First-principles data

compound  symmetry  case  functional  remark  result
SrSiAs2(110) surface  I-42d, No. 122  5.0 Å film  HSE06  -  electron affinity χ 2.94 eV
LaRhGe  P63/mmc, No. 194  -  r2SCAN  -  cell length a 4.263 Å; c 8.544 Å; volumetric mass density 7.765 g/cm3; mean nearest-neighbour distance 2.727 Å; minimum interatomic distance 2.461 Å
iridium(IV) selenide  Pnma, No. 62  Nb substitutional on Ir (site 2 of 2), 1 in 16  HSE06  doubtful: the cell isn't fully relaxed  calculated HOMO-LUMO gap 0.066 eV
WPd2Ag(110) surface  P4/mmm, No. 123  3.9 Å film  r2SCAN  -  density of states within about 0.2 eV of the Fermi energy 0.690 states/eV per atom